First-principles data

the (01$\bar{1}$2) RhSn$_{4}$ surface (P3$_{1}$21) was studied in r²SCAN, where its work function Φ equals 4.3 eV.

Ba$_{3}$Ga$_{4}$O$_{6}$(AsO$_{4}$)$_{2}$ (P321) was studied in r²SCAN, where its E$_{form}$ equals -2.2 eV per atom.

In the lab, BiOCl (P4/nmm) shows a density of 7.72 g/cm³ (288 K). Within r2SCAN+rVV10, bismoclite (bismuth oxychloride) is found to have a mass per unit volume of 7.75 g/cc, a formation energy with respect to competing phases of -119 meV atom⁻¹ and an E$_{coh}$ per atom of 3.71 eV per atom.

Within RPBE, the (21-30) surface of NiCu2Sn3 (P63/mmc) (slab: large) is found to have a RPBE ΔE$_{ads}$(*H) of -0.16 eV, a RPBE ΔE$_{ads}$(*S) of -0.83 eV and a DFT-RPBE ΔΔE_ads(H − S) of 0.67 eV.